## CaC2O2N2 (R3c), wavelength: 1064
at 1064 nm, r²SCAN carried to HSE06's gap by Miller's rule results
largest phase-matched effective d at 1064 nm: 2.75 pm/V
phase-matched d²/n³ at 1064 nm: 1.25 pm²/V²
powder's d at 1064 nm: 2.05 pm/V
largest d for like polarisations at 1064 nm: 2.97 pm/V